r2SCAN ΔSCF on r2SCAN+rVV10 geometries run on (110) surface of molybdenum with a 2×1 superstructure of oxygen in threefold hollows at half-monolayer coverage, C atom (bonded to H, O and C, and to Mo of the surface) of intact adsorbed benzaldehyde, coverage 0.89 per nm² (remark: its lab check passed, but had no case like this) finished: core-level C 1s binding energy (from the Fermi level, calibrated to one measured line) = 284.20 eV
r2SCAN ΔSCF on r2SCAN+rVV10 geometries run on amorphous SiO2 with 4.1 Si-CH3 per nm², C atom (bonded to 3 H and O; C-O 1.42 Å; one of 2 alike) of intact adsorbed Hf(OMe)4, coverage 0.69 per nm² (remark: its lab check passed, but had no case like this; one small patch, and a learned potential made the glass) finished: core-level C 1s binding energy (from the vacuum level of the adsorbate-free surface, calibrated to one measured line) = 290.76 eV
PBEsol ΔSCF on r2SCAN+rVV10 geometries run on hydroxylated m-HfO2(001) at a bridging OH coverage of 7.6 nm⁻², C atom (in C6H17HfN2O; bonded to 3 H and N; one of 2 alike) of the adsorbed product of the step O-Hf(NEtMe)3* + H2O → O-Hf(NEtMe)2(OH)* + HNEtMe (earlier: Hf(NEtMe)4 binds at O-H and loses NEtMe as HNEtMe), coverage 0.95 per nm² (remark: its lab check passed, but had no case like this; the product may have lower forms) finished: core-level C 1s binding energy (from the vacuum level of the adsorbate-free surface, calibrated to one measured line) = 290.23 eV
r2SCAN ΔSCF on r2SCAN+rVV10 geometries run on bare NiSi(010), in the setting Pnma, whose b is the shortest axis, C atom (in C3H5O; bonded to 2 H and 2 C) of reacted EtCOOH (split into C3H5O (on Ni and Si) and OH (on Si)), coverage 0.89 per nm² (remark: its lab check passed, but had no case like this; the thin slab distorts; the surface is metastable, as it has a lower form; other products may be lower) finished: core-level C 1s binding energy (from the Fermi level, calibrated to one measured line) = 284.32 eV
RPBE ΔSCF on r2SCAN+rVV10 geometries run on adsorbate-free Cu(111), C atom (bonded to 2 H and O, and to Cu of the surface) of intact adsorbed HCHO, coverage 1.14 per nm² finished: core-level C 1s binding energy (from the Fermi level, calibrated to one measured line) = 284.28 eV
PBEsol ΔSCF on r2SCAN+rVV10 geometries run on bare RuAl(110), C atom (in C8H10O2Ru; bonded to 3 C and Ru; one of 2 alike) of reacted tricarbonyl(2,3-dimethylbutadiene)ruthenium (split into C8H10O2Ru (on Al and Ru) and CO (on Ru)), coverage 1.00 per nm² (remark: its lab check passed, but had no case like this; other products may be lower; a charge-transfer final state, so the main line may lie higher) finished: core-level C 1s binding energy (from the Fermi level, calibrated to one measured line) = 284.49 eV
PBEsol ΔSCF on r2SCAN+rVV10 geometries run on hydroxylated α-Al2O3(0001), with 15.3 bridging OH per nm², C atom (in C13H17HfO; bonded to H and 2 C; one of 3 alike) of the adsorbed product of the step O-H* + Hf(MeCp)2Me(OMe) → O-Hf(MeCp)2(OMe)* + CH4, coverage 0.73 per nm² (remark: its lab check passed, but had no case like this; the product may have lower forms) finished: core-level C 1s binding energy (from the vacuum level of the adsorbate-free surface, calibrated to one measured line) = 287.21 eV
RPBE ΔSCF on r2SCAN+rVV10 geometries run on adsorbate-free Ru(0001), C atom (in C5H7O2; bonded to O and 2 C, and to Ru of the surface) of the adsorbed product of the step Cu(acac)2 → Cu(acac)* + acac*, coverage 0.99 per nm² (remark: its lab check passed, but had no case like this; the product may have lower forms) finished: core-level C 1s binding energy (from the Fermi level, calibrated to one measured line) = 285.88 eV
r2SCAN ΔSCF on r2SCAN+rVV10 geometries run on clean (100) surface of silicon with p(2×2) ordering of buckled dimers, C atom (bonded to H and 2 C; one of 3 alike) of intact adsorbed aniline, coverage 0.85 per nm² (remark: less sure, as electrons probably drifted into a level that the hole pulls down) finished: core-level C 1s binding energy (from the vacuum level of the adsorbate-free surface, calibrated to one measured line) = 289.57 eV
r2SCAN ΔSCF on r2SCAN+rVV10 geometries run on bare NiAl(110), C atom (in CO; bonded to O, and to Ni of the surface) of reacted W(CO)6 (split into C5O5W (on Al and Ni) and CO (on Ni)), coverage 1.08 per nm² (remark: its lab check passed, but had no case like this; other products may be lower) finished: core-level C 1s binding energy (from the Fermi level, calibrated to one measured line) = 286.13 eV
PBEsol ΔSCF on r2SCAN+rVV10 geometries run on a-Si3N4 with 4.3 NH2/nm² and 4.3 NH/nm², C atom (in C5HF6O2, which has no bond to the surface; bonded to 3 F and C; one of 2 alike) of reacted hexafluoroacetylacetone (enol) (split into C5HF6O2 (with no bond to the surface) and H (on N)), coverage 0.86 per nm² (remark: its lab check passed, but had no case like this; one small patch, and a learned potential made the glass; the surface is metastable, as it has a lower form; other products may be lower) finished: core-level C 1s binding energy (from the vacuum level of the adsorbate-free surface, calibrated to one measured line) = 295.89 eV
RPBE ΔSCF on r2SCAN+rVV10 geometries run on clean TiN(100) surface, C atom (in C8H10O2Ru; bonded to O and Ru; C-O 1.19 Å, C-Ru 1.80 Å) of the adsorbed product of the step Ru(dmbd)(CO)3 → Ru(dmbd)(CO)2* + CO* (dmbd = 2,3-dimethylbutadiene), coverage 0.86 per nm² (remark: its lab check passed, but had no case like this; the product may have lower forms) finished: core-level C 1s binding energy (from the Fermi level, calibrated to one measured line) = 286.15 eV